When TS2 for Si–N bond cleavage of Si(NHSiH3)(NH2)2–NH2 by OH⁻/N(CH3)4⁺ in water, a cluster model of Si₃N₄ (3 further explicit waters, etchant at 1 mol/L, its parts already together, associative path; at this point: H transfer) is calculated with ωB97M-V/SMD//B3LYP-D4, the WBI(Si–N_leaving) is 0.72, the IAO atomic charge at the Si centre is 1.70 e and the IAO charge q(N) of the leaving atom is -1.00 e. We ran PBEsol on r2SCAN geometries on vacancy-mediated migration of silicon in Ta2AlC (P63/mmc) (on the Al sublattice, in a pair with one Al vacancy) (remark: the same calculation in r2SCAN missed its lab check) and found that its Q at fixed vacancy concentration is 0.56 eV. We ran DD-r2SCAN on substitutional osmium on the germanium site (OsGe) in rutile germanium(IV) oxide (spin magnetic moments of 2 and 1 μB in charge states 0 and -1, respectively) (remark: such barriers missed their lab check, and real ones can be far lower) and found that its classical thermal barrier for electron capture from the 1D configuration-coordinate model, starting charge state 0 is 0.00 eV and its Marcus-theory energy barrier to electron capture, initial charge 0 is 0.00 eV. When substitutional indium on the hafnium site (InHf) in hafnium(IV) oxide (Pca21) (spin magnetic moments of 2 and 1 μB in charge states +1 and 0, respectively) is calculated with DD-r2SCAN + one-dimensional multiphonon theory with HSE06 coupling (remark: the same atoms are lower as another defect; from an extrapolated curve; near or past the s-wave limit, so it only shows fast capture; such values missed their lab check badly, and real capture can be far faster), the direct nonradiative multiphonon hole capture cross section at room temperature, initial charge state 0 is 2.2e-14 cm². We ran DFT (r2SCAN) on vacancy-mediated migration of niobium in moly disilicide (I4/mmm) (on the Mo sublattice, in a pair with one Mo vacancy) (remark: not checked against measurements; may not be converged with the cell's size; a structure wasn't relaxed in its final electronic state) and found that its Eb(solute–vacancy), with Eb > 0 for attraction is 0.03 eV. We ran LAK on r2SCAN geometries on an O atom (bonded to 3 Ga; 3.81 Å from the defect) at an O vacancy (charge +2; the missing O was bonded to 2 Ga and 1 Zn; nearest metals Zn at 2.6 Å, Zn at 3.0 Å, Ga at 3.1 Å, Ga at 3.2 Å and Ga at 3.6 Å) in gallium zinc oxide (amorphous, 2 Ga per 1 Zn) (remark: such values missed their lab check; a learned potential made the glass) and found that its C_Q(¹⁷O) is 4.83 MHz. When the product complex of the gas-phase ligand exchange Ni(tmeda)Cl2 + Al(CH3)3 → Ni(tmeda)(CH3)Cl + Al(CH3)2Cl (triplet; tmeda: tetramethylethylenediamine) is calculated with PBE0-D3(BJ)//ωB97X-D3(BJ) (ωB97X-V for some structures) (remark: not checked against measurements), the enthalpy minus the summed enthalpies of the isolated reactants, all at 298 K is -99.1 kJ mol⁻¹. We ran DFT (PBEsol) on polar orthorhombic (Pca21) HfO2 with Er on 6.25% of the cation sites and compensating vacancies on 1.56% of the O sites (biaxially strained (+2%) (111) film, single Hf30Er2O63 SQS, coherent polarization reversal by exchange of the polar and nonpolar spacer layers) (remark: not checked against measurements) and found that its reaction energy of polarization switching, E_final − E_initial, without dopant rearrangement is 8.4 meV per formula unit and its spontaneous polarisation along c, taken as half the switched charge is 43.4 μC/cm2. When the etch step (*O)3Si(OH) + HF(g) → (*O)3SiF + H2O(g) (HF replacing OH) on amorphous SiO2 with 1.4 free OH per nm² (at the Si that starts bonded to O at 1.62, O at 1.64, O at 1.64 and O at 1.66 Å, whose 1.62 Å bond breaks, 1.45 nm² cell) is calculated with RPBE//r2SCAN+rVV10 (remark: not checked against measurements; one patch of a glass that a learned potential made; one site of one small amorphous model; the surface is metastable, as it has a lower form), the energy of adsorption before reaction (negative = favourable) is -0.18 eV. When interstitial S in TiSi2 (Cmcm) (another low site, S next to 2 Si and 3 Ti, host Si displaced off the lattice sites, 1.13 Å from the nearest ideal Si site) is calculated with PBEsol on rescaled r2SCAN geometries (remark: not checked against measurements), the E − E_ref (no ZPE, ref. = most stable site in r2SCAN, with S adjacent to 3 Si + 2 Ti) is -0.06 eV. When a single Au adatom at an A step (with a square microfacet) of Zr(0001) is calculated with transition-state theory on RPBE with PBEsol's prefactor (remark: the same calculation in r2SCAN+rVV10 missed its lab check on barriers; the program warned about an electronic state; the slab's magnetism may be an artefact), the intralayer hop rate per path on the terrace, 25 °C is 2e+09 s⁻¹, the intralayer hop rate per path on the terrace, 100 °C is 7.4e+09 s⁻¹ and the intralayer hop rate per path on the terrace, 250 °C is 3.3e+10 s⁻¹. When O in a subsurface interstitial site of TiN(100) (least tightly bound of 7 adsorbed O per cell (9.8 per nm²), incorporated at its most favorable site 2.15 to 4.3 Å into the slab, with the others kept on the surface) is calculated with BEEF-vdW on rescaled rev-vdW-DF2 geometries (remark: the same calculation in rev-vdW-DF2 missed its lab check on pure metals; metastable, as a structure with a displaced host atom lies over 1 eV lower; reference state: metastable, as a structure with a displaced host atom lies over 1 eV lower), the energy referenced to oxygen adsorbed on the surface is 3.15 eV. When an O atom (bonded to 1 In and 3 Zn; 2.93 Å from the defect) at interstitial H (charge +1; as a hydroxyl; nearest metals Ga at 2.4 Å, Ga at 2.5 Å, Zn at 2.8 Å, In at 3.4 Å and Zn at 3.5 Å) in amorphous In-Ga-Zn-O (In:Ga:Zn = 1:3:6) is calculated with DFT (r2SCAN) (remark: not checked against measurements; a learned potential made the glass; without the cell's charged background, about 0.2 eV higher per unit of positive charge; with the core hole its sign may differ), the ΔEB(O 1s, initial state) with respect to the pristine-film O average is -0.07 eV and the O 1s binding energy shift in the initial-state approximation, relative to the same atom without the defect is 0.23 eV. When the ligand transfer F* + MoO2Cl2 → Cl* + MoO2FCl, which hands Cl to a top La atom (originally bonded to 9 F) on (0001) facet of LaF3 (lateral cell area of 1.33 nm²) is calculated with RPBE//r2SCAN+rVV10 (remark: not checked against measurements), the energy of the most strongly bound state found relative to the separated reactants is 0.03 eV. We ran DD-r2SCAN on a vacancy–magnesium defect pair (VIn–MgIn) in bixbyite diindium trioxide (Ia-3) (In sites: CN = 6 to O, d_avg = 2.18 Å, and CN = 6 to O, d_avg = 2.19 Å, M = 2 μB (q = 0), 1 μB (q = -1)) (remark: one vibration describes it poorly; from an extrapolated curve; such values missed their lab check) and found that its Huang–Rhys factor for lattice relaxation after the charge-state change 0 → -1, evaluated in charge state -1 is 62. When an ordered monolayer of the phosphonic acid C12H24F3O3P (R-PO(OH)2 → RPO3H* + ½ H2, R = 12,12,12-trifluorododecyl) on clean Cu(100) single-crystal surface (areal density 3.94 nm⁻², 1-molecule supercell) is calculated with rev-vdW-DF2 (remark: this kind of calculation missed its lab check; such tilts were far too large), the tail-group tilt (from surface normal) is 46 °. When gaseous Rh(O2CH)3 (name: tris(formato)rhodium) is calculated with binary-encounter-Bethe (BEB) theory on G0W0 levels//ωB97X-D3(BJ) (remark: not checked against measurements), the Maxwell-averaged electron ionisation rate coefficient ⟨σv⟩ at Te = 2 eV is 3e-16 m³/s, the Maxwell-averaged electron ionisation rate coefficient ⟨σv⟩ at Te = 3 eV is 2.8e-15 m³/s, the Maxwell-averaged electron ionisation rate coefficient ⟨σv⟩ at Te = 5 eV is 2.1e-14 m³/s and the Maxwell-averaged electron ionisation rate coefficient ⟨σv⟩ at Te = 10 eV is 1.2e-13 m³/s. When a zinc–magnesium defect pair (ZnAl–MgAl) in alpha-aluminum(III) oxide (R-3c) (charge -1, spin 1/2, about C1 symmetry, nucleus: Zn with 6 O at 1.92 to 2.13 Å, part of the defect, 2.08 Å from the atom with the most spin) is calculated with hybrid DFT (HSE06) (remark: HSE06, which gave the structure, may spread the hole too far), the ⁶⁷Zn quadrupolar coupling constant CQ is 26.7 MHz, the electric field gradient asymmetry parameter is 0.14, the spin-up minus spin-down electron count in the atom's Voronoi cell is 0.098 electrons, the PAW-sphere s spin population of the atom is -0.013 electrons, the p-orbital spin population in the atom's PAW sphere is -0.015 electrons and the d-orbital spin population in the atom's PAW sphere is 0.126 electrons. We ran LAK ΔSCF on r2SCAN geometries on a Hf atom (bonded to 6 O at 1.98 to 2.60 Å; 2.7 Å from the defect's centre; 2.9 Å into the amorphous HfO2 from the electrode's outer plane) at an N vacancy (0.3 Å outside the electrode's outer plane) in a stack of sandwich of non-crystalline HfO2 between TaN(001) slabs (oxygen content raised by 4.8 atoms per nm²) (remark: atoms' shifts narrowly missed their lab check; one small model of the interface; the stack has a lower, rebuilt form; includes a wider rearrangement of the stack; atoms move off their sites; without the defect, a final state screened by an electron from the metal, up to 1 eV under the poorly screened one; a final state screened by an electron from the metal, up to 1 eV under the poorly screened one; the frozen core made Hf's shifts 21% too large in test molecules) and found that its Hf 4f binding energy shift with respect to the same atom without the defect is -0.10 eV. When the reaction Rh(Me-amd)(CO)2* + O* → Rh(CH3NC(CH3)NCH2)(CO)2* + OH* on Rh(111) precovered with 10.2 O per nm² (1.57 nm² cell, Me-amd: N,N'-dimethylacetamidinate) is calculated with harmonic transition-state theory on r2SCAN+rVV10//rev-vdW-DF2 (remark: the same calculation in rev-vdW-DF2 missed its lab check on clean surfaces' barriers; the barrier may be too high, as the path starts above the reactants' lowest state; the slab's lower magnetic state isn't used; may be too fast, as any rise to the separated fragments isn't counted), the log10 of the forward rate constant in s⁻¹ at 200 °C, per site at unit coverages is -4.6, the log10 of the forward rate constant in s⁻¹ at 300 °C, per site at unit coverages is -1.2 and the log10 of the forward rate constant in s⁻¹ at 400 °C, per site at unit coverages is 1.2. We ran hybrid DFT (HSE06) on interstitial Mo in zinc-blende ZnS (F-43m) (remark: a lower state may be missing; this method missed its lab check) and found that its highest thermodynamically stable charge state is 3 e and its lowest charge state that is stable is 0.00 e. When the reaction Ni(CH2CHCH2)Cp(g) + 1/3 HCHO(g) → Ni(s) + 5/3 CpH(g) + 1/3 H2O(g) is calculated with ωB97M-V with measured sublimation enthalpies (remark: this method missed its lab check), the ΔHr at 298 K is -1.27 eV. We ran RPBE on Re diffusion along the Σ5 (310)[001] symmetric tilt grain boundary in bcc Mo (remark: the same calculation in r2SCAN missed its lab check) and found that its Q = E_f + Em along [001] (E_f = 0 if no defect must form) is 2.48 eV, its Q = E_f + Em along [1-30] (E_f = 0 if no defect must form) is 2.58 eV, its activation energy in the easiest direction minus the bulk value is -1.57 eV and its effective boundary activation energy with segregation, Qgb + E_seg, minus the bulk activation energy (lowest-Q direction) is -1.73 eV. When the recoil ejection of O from the surface of clean Cu2O(111) surface (single trajectory, O bonded to 4 Cu atoms of the slab and 1.14 Å lower than the highest atom, given 7.456 eV of kinetic energy along the outward normal, 1.24 nm² supercell, T = 0 K) is calculated with r2SCAN molecular dynamics, the peak retarding force on the recoiling oxygen atom is 4.33 eV/Å, the upward shift of the oxygen atom where the force is largest is 1.96 Å, the trajectory angle to the surface normal upon detachment of the oxygen is 5 °, the lateral KE of the ejected O as it comes clear is 0.00 eV, the slab kinetic energy as the O atom clears the surface is 0.87 eV and the maximum atomic displacement in the slab as the O atom clears the surface is 0.57 Å.